Calculated properties

Q: What does r2SCAN ΔSCF on r2SCAN+rVV10 geometries give for a surface Zr atom (bonded to 7 O; 1.6 Å below the adsorbate-free surface's top heavy atom) beside intact adsorbed acetone on hydroxyl-covered monoclinic ZrO2(-111) with a bridging OH density of 4.5 × 10¹⁴ cm⁻² (adsorbate coverage of 0.75 per nm²) (remark: its lab check passed, but had no case like this; a bond of the surface opens; less sure for a transition metal in a compound)?
A: The binding energy offset of the zirconium 3d5/2 photoemission peak from the substrate's own peak is -0.26 eV, the Zr 3d5/2 initial-state shift vs. the substrate line is -0.37 eV and the relaxation contribution to the Zr 3d5/2 chemical shift with respect to the substrate peak is 0.11 eV.